First-principles data

| Compound | Symmetry | System | Theory | Remark | Result |
|---|---|---|---|---|---|
| polar orthorhombic (Pca21) Hf0.5Zr0.5O2 with La on 12.5% of the cation sites and compensating vacancies on 3.12% of the O sites | - | (111) film at +2% biaxial strain, one quasi-random Hf14Zr14La4O62 cell | r²SCAN+rVV10 | the polar phase is strongly distorted | Q_Bader(La), mean 2.16 e; Q_Bader(Hf), mean 2.73 e; Q_Bader(Zr), mean 2.67 e; Q_Bader(O), mean -1.36 e |
| amorphous Si3N4 with 4.3 NH2 and 4.3 NH per nm² | - | reaction Ru(dmbd)(CO)3 → RuC9H10O3(NH2)* (in which the surface's Si-N bond parts, with what it took from the surface in brackets; Ru(dmbd)(CO)3 = tricarbonyl(2,3-dimethylbutadiene)ruthenium), 1.16 nm² cell | r²SCAN+rVV10 | this method missed its lab check on barriers; its edge-sharing tetrahedra may be unusually reactive; one patch of a glass that a learned potential made; the slab has a lower form | energy barrier with respect to the adsorbed state 1.78 eV; ΔE_TS (vs. separated reactants) 1.00 eV |
| gas-phase dissociative electron attachment e⁻ + 1-C4H8 → CH3CHCHCH2 + H⁻ | - | parent molecule: 1-butene | r²SCAN-D4//ωB97X-D3(BJ) | not checked against measurements | thermochemical threshold E_th(0 K) 2.56 eV |
| single Ag atom adsorbed on Mo(110) | - | unreacted with the surface | GGA-PBEsol | the same calculation in r2SCAN+rVV10 missed its lab check | energy released on adsorbing a free atom from vacuum (positive if exothermic) 3.04 eV |
| polar orthorhombic (Pca21) Hf0.5Zr0.5O2 with Y on 6.25% of the cation sites and compensating vacancies on 1.56% of the O sites | - | (111) film at 0% biaxial strain, one quasi-random Hf15Zr15Y2O63 cell | HSE06 on r²SCAN+rVV10 geometries | not checked against measurements | calculated energy band gap (counting any defect levels) 4.90 eV |
| a-SiO2 (4.1 OH/nm²) | - | reaction O-H* + ZnEt2 → O-ZnEt* + C2H6 (ZnEt2 = diethylzinc) at a full inhibitor layer of (dimethylamino)trimethylsilane (bound by SiMe3(NMe2) + H* → SiC3H9* + C2H7N; 2.8 per nm²), less one molecule per cell,, 1.45 nm² cell, gas at 10 Pa | transition-state theory on r²SCAN+rVV10 | not checked against measurements; one patch of a glass that a learned potential made; the slab has a lower form; with estimated vibrations | log₁₀ of the net reaction rate per surface site (s⁻¹) at 150 °C, side reactions ignored -2.3; log₁₀ of the net reaction rate per surface site (s⁻¹) at 250 °C, side reactions ignored -2.1; log₁₀ of the net reaction rate per surface site (s⁻¹) at 350 °C, side reactions ignored -1.8 |
| gaseous B(O)Me | - | name: methyloxoboron | ωB97X-D3(BJ) | - | q_Hirshfeld(B) 0.32 e; q_Hirshfeld(O) -0.37 e; Hirshfeld charge on the CH₃ ligand 0.06 e |
| substitutional As on the Si site at the coherent C54 TiSi2(001)/O-terminated α-quartz SiO2(0001) interface | - | one solute atom per 0.59 nm², matched at 1:1 surface cells, rotated by 0.1°, SiO2 strained by -2.9% and -3.4%, with a the shortest axis and c the longest | RPBE | not checked against measurements; an idealized interface, with no sites tried inside the SiO2 | solute segregation energy to the energetically preferred site from a substitutional site in bulk TiSi2 (negative if bound) -0.47 eV |
| Ir(C2H4)(CO)3* → Ir(CO)3* + C2H4* on Ir(111) | - | - | optB88-vdW//rev-vdW-DF2 | the same calculation in rev-vdW-DF2 missed its lab check; a ligand is bound by another atom than usual; an earlier saddle may be higher | barrier height from the adsorbed reactant to the transition state 1.10 eV |
| decomposition of surface-bound Co(CH2CHCH) to Co* and CH2CHCH* on Si-terminated CoSi2 (111) | - | - | harmonic transition-state theory on RPBE//rev-vdW-DF2 | the barrier may be too low, as DFT didn't follow the whole path | log10(k_f/s⁻¹) at 200 °C 6.5; log10(k_f/s⁻¹) at 300 °C 7.6; log10(k_f/s⁻¹) at 400 °C 8.5; common logarithm of the rate constant of the back reaction in s⁻¹ per site, at 300 °C and unit coverages 9.1 |
| amorphous In-Ga-Zn oxide (In:Ga:Zn = 2:1:1) | - | Ga atom (bonded to 4 O; 3.97 Å from the defect) at an O vacancy holding one H (charge +1; as H on metal; the missing O was bonded to 2 In and 1 Ga; nearest metals In at 2.1 Å, In at 2.1 Å, Ga at 2.8 Å, Zn at 3.7 Å and Ga at 3.9 Å) | r2SCAN meta-GGA | not checked against measurements; a learned potential made the glass; includes a lasting rearrangement of the glass; without the cell's charged background, about 0.2 eV higher per unit of positive charge; with the core hole its sign may differ | Ga 1s XPS binding energy shift (initial-state approximation) referenced to the mean of all Ga sites in the defect-free film 0.20 eV; change in the atom's initial-state Ga 1s binding energy on introducing the defect 0.03 eV |
| B3 aluminium arsenide | - | interstitial Si (Si_i) | r2SCAN meta-GGA | the spin is unsure; a lower state may be missing | number of unpaired electrons in the +2 charge state 0.0; number of unpaired electrons in the +1 charge state 1; number of unpaired electrons in the 0 charge state 0.0; number of unpaired electrons in the -1 charge state 1; local magnetic moment on the Si atom in charge state +1, within its PAW sphere 0.16 μ_B; local magnetic moment on the Si atom in charge state -1, within its PAW sphere 0.17 μ_B |
| amorphous oxide with a metal composition of In:Ga:Zn = 1:2:1 | - | O atom (bonded to 1 In and 2 Ga; 3.85 Å from the defect) at interstitial H (charge +1; as a hydroxyl; nearest metals Ga at 2.3 Å, Zn at 2.4 Å, Ga at 2.5 Å, Zn at 2.7 Å and Ga at 2.9 Å) | r2SCAN meta-GGA | such values missed their lab check; a learned potential made the glass | ¹⁷O QCC (C_Q) 4.80 MHz; η (EFG) 0.28 |
| pair of neutral Al and P atoms in vacuum | - | lowest electronic state found, relative to the separate atoms | scalar-relativistic LDA | not checked against measurements | potential energy of interaction with the atoms 0.125 Å apart 9963.5 eV; potential energy of interaction with the atoms 0.15 Å apart 7326.7 eV; potential energy of interaction with the atoms 0.2 Å apart 4287.6 eV; potential energy of interaction with the atoms 0.25 Å apart 2692.2 eV; potential energy of interaction with the atoms 0.3 Å apart 1797.2 eV; potential energy of interaction with the atoms 0.35 Å apart 1269.4 eV |
| monoclinic hafnium(IV) oxide | P21/c | Mn-for-Hf substitution (Mn_Hf), charge 0, spin 3/2, about C1 symmetry, nucleus: O with 1 Mn at 2.03 Å and 3 Hf at 2.16 to 2.27 Å, 2.03 Å from the atom with the most spin | HSE06 hybrid DFT | - | ¹⁷O isotropic hyperfine coupling constant 1.28 MHz; ¹⁷O dipolar hyperfine coupling T (A∥ = a_iso + 2T) 2.23 MHz; C_Q(¹⁷O) -3.62 MHz; quadrupole asymmetry parameter 0.19; net spin within the atom's Voronoi cell -0.024 electrons; net s-electron spin within the atom's projector augmented-wave sphere -0.001 electrons |
| IGZO | R3m | Zr-for-In substitution (Zr_In), ordered model, charge +1, no free-carrier scattering, 1e20 defects/cm³ | PBEsol (partly with r²SCAN force constants) + T-matrix and Boltzmann transport | the same calculation in r2SCAN missed its lab check on dopants that give free carriers; the change in the bonds probably reaches beyond the atoms calculated; the real, disordered material conducts heat much less well | ⟨τ_ph-def⁻¹⟩ at 0.5 THz (mass difference only) 0.00070 ns⁻¹; ⟨τ_ph-def⁻¹⟩ at 1 THz (mass difference only) 0.011 ns⁻¹; ⟨τ_ph-def⁻¹⟩ at 1.5 THz (mass difference only) 0.064 ns⁻¹; ⟨τ_ph-def⁻¹⟩ at 2 THz (mass difference only) 0.18 ns⁻¹; ⟨τ_ph-def⁻¹⟩ at 3 THz (mass difference only) 11 ns⁻¹; ⟨τ_ph-def⁻¹⟩ at 4 THz (mass difference only) 4.9 ns⁻¹ |